First-principles data

1. orthorhombic Mo12NiAl3 in Pmmm: DFT-r2SCAN real part of the dielectric function at 633 nm 3.0, Im(ε) at 633 nm 34
2. Ba2In3Ge in Pmm2: DFT-r2SCAN real part of the dielectric function at 633 nm 0.69, Im(ε) at 633 nm 18
3. orthorhombic TaW2 in Fmmm: DFT-r2SCAN real part of the dielectric function at 633 nm -3.2, Im(ε) at 633 nm 23
4. rhombohedral BaNi6Ga12 in R-3m: DFT-r2SCAN real part of the dielectric function at 633 nm -6.7, Im(ε) at 633 nm 26
5. orthorhombic ScMgGa3 in Cmcm: DFT-r2SCAN real part of the dielectric function at 633 nm -2.1, Im(ε) at 633 nm 27
6. Ba2Au2SbAs in P-6m2: r2SCAN+rVV10 real part of the dielectric function at 633 nm 15, Im(ε) at 633 nm 16
7. orthorhombic Ba4Au2In in Cmmm: DFT-r2SCAN real part of the dielectric function at 633 nm -4.1, Im(ε) at 633 nm 6.5
8. tetragonal Pd2TaAl in P4/mmm: DFT-r2SCAN real part of the dielectric function at 633 nm -6.7, Im(ε) at 633 nm 13
9. Y4RuIr2 in R-3m: DFT-r2SCAN real part of the dielectric function at 633 nm -3.3, Im(ε) at 633 nm 13
10. orthorhombic Ca6AgGa5 in Cmmm: DFT-r2SCAN real part of the dielectric function at 633 nm -8.8, Im(ε) at 633 nm 11
11. Y2CoSn6 in Cmmm: DFT-r2SCAN real part of the dielectric function at 633 nm 1.4, Im(ε) at 633 nm 26
12. orthorhombic Sr2Pt4Zn5 in Fmmm: DFT-r2SCAN real part of the dielectric function at 633 nm -6.9, Im(ε) at 633 nm 15